Simulation summary

According to AM05, D019 InTi3 (-0.5% [1-100] uniaxial strain) has a computed electronic band gap of 0.00 eV.
At the TPSS level, PbCd4S5 (lead cadmium sulfide) (R3m, No. 160) shows a computed electronic band gap of 1.46 eV.